Simulation summary

## largely disordered Hf3Ir on amorphous ZrO2 with 2 O/nm² between them
r²SCAN results
remark: a learned potential made the glass
separated-electrode WF: 3.893 eV
rigid work of separation: 4.643 J/m²